Computed values

Ca6VO8 [I4/mmm, #139], neutral Ca_{i}, 30-atom cell by optB88-vdW+SOC -> total spin magnetic moment of the cell 3.998 Bohr magnetons, largest on-site spin moment 1.841 Bohr magnetons, largest single-atom μ_orb (magnitude) 0.127 Bohr magnetons
GaSBr [Pmn2_1, #31], two-dimensional crystal, 2 layers by r2SCAN+D3(BJ) -> E_vac − E_CBM 4.13 eV
Ti5Sn3O [P6_3/mcm, #193], neutral O_{i}, 36-atom cell, from the pure elements by r2SCAN meta-GGA -> E_form -2.46 eV
Hf2ZnC [P6_3/mmc, #194] by r2SCAN meta-GGA -> a-axis lattice constant 3.258 Å, lattice parameter c 14.18 Å, calculated density 11.07 g/cm³, mean NN distance 2.439 Å, minimum interatomic distance 2.265 Å
FeCoAl2 (110) [Fm-3m, #225], 10.0 Å film by DFT (PBEsol) -> vacuum work function 4.86 eV
Pt3Ag4 [R3] by r2SCAN meta-GGA -> a-axis lattice constant 7.523 Å, lattice parameter c 6.966 Å
Sc2Co3Ga [P6_3/mmc, #194] by PBEsol+DMFT -> largest persistent d-electron local moment in the paramagnet 0.306 Bohr magnetons, maximum short-time (τ = 0) d-shell moment 1.454 Bohr magnetons, quasiparticle mass enhancement factor m*/mb 1.480
CoSi4 [P3_121, #152], Sn_{Si} (site 2 of 3), 1 in 24 by PET-MAD-S 1.6 (machine-learned potential) -> substitution energy E_sub 1.05 eV
YSc3GeBiTe2 [Pm, #6] by PET-MAD-S 1.6 (machine-learned potential) -> volume 26.1 Å3/atom
Ca2RhIn8 [P4/mmm], neutral Rh-on-In antisite (site 3 of 3), 33-atom cell, from the pure elements by DFT (PBEsol) -> E_form 0.81 eV
Cs2Ru4AsP3 [Amm2, #38] by r2SCAN meta-GGA -> DOS within ~0.4 eV of EF 0.468 states/eV per atom, Voigt–Reuss–Hill shear modulus 31.09 GPa, Hill-averaged Young's modulus 78.10 GPa, CsRu2As2–CsRu2P2 mixing energy (I4/mmm endmembers as reference) -3.054 meV atom⁻¹, Poisson's ratio (Voigt–Reuss–Hill average) 0.256, polycrystalline longitudinal sound velocity 3.990 km/s
CoMn [Pm-3m, #221] by rMS-RPBEl -> calculated bandgap energy 0.00 eV